r²SCAN+U run on scandium chromium vanadium oxide (ScCrV2O6) (space group Ibca) (remark: the magnetic order is undecided) finished: maximum local moment m_max = 2.46 μ_B, volume magnetization μ_0M = 0.33 T, FM stabilisation energy against the most favourable competing order = -2 meV per magnetic atom
r²SCAN run on D019 Mn3Ga finished: maximum local moment m_max = 3.76 μ_B, volume magnetization μ_0M = 0.77 T, magnitude of the spin polarization at the Fermi level = 5 %, FM stabilisation energy against the most favourable competing order = -94 meV per magnetic atom; vs expt.: ordered moment = 2.4 μB (D0_19, for Mn); Mn3Ga (D0_19, P63/mmc): saturation magnetisation = 0.0591 T (300 K, sputtered film on Ru (0001))
r²SCAN run on YCu3(OH)6Cl3 (space group P-3m1) finished: maximum local moment m_max = 0.69 μ_B, volume magnetization μ_0M = 0.00 T, FM stabilisation energy against the most favourable competing order = -11 meV per magnetic atom
r²SCAN+U+rVV10 run on NiMn(OH)6 (space group P1) finished: maximum local moment m_max = 2.64 μ_B, volume magnetization μ_0M = 0.00 T, FM stabilisation energy against the most favourable competing order = -8 meV per magnetic atom
r²SCAN+U run on Fe3O(TeO3)3Cl (space group P21/c) finished: maximum local moment m_max = 3.97 μ_B, volume magnetization μ_0M = 0.00 T, FM stabilisation energy against the most favourable competing order = -62 meV per magnetic atom
r²SCAN run on cesium manganese vanadium fluoride (Cs2MnVF6) (space group Fm-3m) finished: maximum local moment m_max = 4.28 μ_B, volume magnetization μ_0M = 0.15 T, FM stabilisation energy against the most favourable competing order = -6 meV per magnetic atom
r²SCAN run on Y-Ni-Ga compound Y2Ni9Ga (space group Cmmm) finished: maximum local moment m_max = 0.45 μ_B, volume magnetization μ_0M = 0.14 T, magnitude of the spin polarization at the Fermi level = 46 %, FM stabilisation energy against the most favourable competing order = 5 meV per magnetic atom
r²SCAN run on scandium osmium antimonide (Sc5OsSb3) (space group P63/mcm) finished: maximum local moment m_max = 0.44 μ_B, volume magnetization μ_0M = 0.09 T, magnitude of the spin polarization at the Fermi level = 12 %, FM stabilisation energy against the most favourable competing order = 9 meV per magnetic atom
r²SCAN+U run on thallium bismuth iron oxide (TlBiFe2O5) (space group P4/mmm) finished: maximum local moment m_max = 3.74 μ_B, volume magnetization μ_0M = 0.00 T, FM stabilisation energy against the most favourable competing order = -270 meV per magnetic atom
r²SCAN+U run on Na2CoCl4 (sodium tetrachlorocobaltate) (space group Pnma) (remark: the magnetic order is undecided) finished: maximum local moment m_max = 2.59 μ_B, volume magnetization μ_0M = 0.00 T, FM stabilisation energy against the most favourable competing order = 0.0 meV per magnetic atom
r²SCAN+U run on sodium iron oxide (NaFe2O3) (space group P2) finished: maximum local moment m_max = 3.88 μ_B, volume magnetization μ_0M = 0.00 T, FM stabilisation energy against the most favourable competing order = -32 meV per magnetic atom
r²SCAN run on MnFe4Al8 (space group I-42m) finished: maximum local moment m_max = 2.97 μ_B, volume magnetization μ_0M = 0.00 T, magnitude of the spin polarization at the Fermi level = 0.0 %, FM stabilisation energy against the most favourable competing order = -45 meV per magnetic atom
r²SCAN+U run on strontium calcium iron oxide (SrCaFe2O5) (space group Cm) finished: maximum local moment m_max = 3.88 μ_B, volume magnetization μ_0M = 0.00 T, FM stabilisation energy against the most favourable competing order = -239 meV per magnetic atom
r²SCAN run on magnesium chromium nitride (MgCrN2) (space group P63/mmc) finished: maximum local moment m_max = 0.94 μ_B, volume magnetization μ_0M = 0.00 T, FM stabilisation energy against the most favourable competing order = -33 meV per magnetic atom
r²SCAN+U run on NiFe2O4 (space group P-1) finished: maximum local moment m_max = 3.96 μ_B, volume magnetization μ_0M = 0.00 T, FM stabilisation energy against the most favourable competing order = -183.7 meV per magnetic atom; vs expt.: NiFe2O4 (inverse spinel, Fd-3m): ordered moment = 4.73 μB (for Fe, octahedral B site, neutron diffraction); NiFe2O4 (spinel, Fd-3m): saturation magnetisation = 0.34 T (saturation)
r²SCAN run on Co3O5(OH) (space group Pmn21) finished: maximum local moment m_max = 0.39 μ_B, volume magnetization μ_0M = 0.30 T, FM stabilisation energy against the most favourable competing order = 30 meV per magnetic atom